Calculated properties

Calculations on 2H-MoS2 (P63/mmc) with Re on 3.12% of the Mo sites (5.8×10²⁰ cm⁻³) (bulk layered crystal, periodic array of neutral dopants, at the undoped r2SCAN+rVV10 lattice, no spin-orbit coupling) with LAK on r2SCAN+rVV10 geometries (remark: the same calculation in HSE06 missed its lab check) yield a calculated Eg(charged) − Eg(neutral) for the undoped host with as many extra electrons in jellium of -0.001 eV.
Calculations on c-Ge (Fd-3m) at a substitutional Mg doping level of 6.8×10²⁰ cm⁻³ (atomic fraction 1.56%) (neutral dopants arranged periodically, fixed undoped r2SCAN cell, without spin-orbit interaction, Ec evaluated at L) with HSE06 on r2SCAN geometries (remark: this method missed its lab check; the band edge that is followed isn't the host's outermost in this method) yield a calculated band gap change of the undoped host at the same hole concentration in a jellium background of -0.029 eV.
With TASK on r2SCAN geometries, we obtain for wz-CdS (P6_3mc) with I substituting on 6.25% of the S sites, 1.2×10²¹ cm⁻³ (without spin-orbit coupling, r2SCAN+rVV10 cell size and shape kept as before doping, periodically spaced neutral dopants) (remark: the same calculation in HSE06 missed its lab check) a calculated Eg(charged) − Eg(neutral) for the undoped host with as many extra electrons in jellium of -0.106 eV, a blue shift of the absorption edge of the undoped host at the same electron concentration in jellium of 1.230 eV, an optical mass of the pristine host at the same free-electron density with compensating jellium of 0.521 m₀ and a Drude plasma frequency of the pristine host with the same electron concentration and a uniform compensating background of 1.82 eV.
With LAK on r2SCAN geometries, we obtain for H_O-doped α-Ga2O3 (R-3c) at 2.08% O-site occupancy (1.3×10^21 cm^-3) (periodic dopants in charge state q = 0, undoped lattice parameters from r2SCAN, w/o SOC) (remark: the same calculation in HSE06 missed its lab check) a calculated Eg(charged) − Eg(neutral) for the undoped host with as many extra electrons in jellium of -0.014 eV, an optical mass of the pristine host at the same free-electron density with compensating jellium of 0.438 m₀ and a Drude plasma frequency of the pristine host with the same electron concentration and a uniform compensating background of 2.02 eV.